{"compound": "amorphous SiO2 with 4.1 OH per nm²", "system": "reaction O-[C5H13O2Si]* + MoO2Cl2 → O-MoOCl2(O[C5H13O2Si])* at a full inhibitor layer of trimethoxy(propyl)silane (bound by Si(nPr)(OMe)3 + H* → SiC5H13O2* + CH4O; 2.8 per nm²), less one molecule per cell,, 1.45 nm² cell, gas at 10 Pa", "method": "transition-state theory on HSE06-D3(BJ)//r2SCAN+rVV10", "remark": "not checked against measurements; from a constrained structure, not a true saddle; one patch of a glass that a learned potential made; the slab has a lower form; the true top may be higher; with estimated vibrations", "common logarithm of the forward reaction rate coefficient (per second, from the adsorbed state) at 400 °C": 2.0}
{"compound": "amorphous HfO2 with 6.7 OH/nm²", "system": "reaction O-H* + butanal → O-(butanal·H)*, at a gas pressure of 10 Pa, in a 1.19 nm² simulation cell", "method": "transition-state theory on optB88-vdW//r2SCAN+rVV10", "remark": "r2SCAN+rVV10 missed its lab check on sticking probabilities; one patch of a glass that a learned potential made; other bonds change too; with estimated vibrations", "common logarithm of the forward reaction rate coefficient (per second, from the adsorbed state) at 250 °C": 3.8}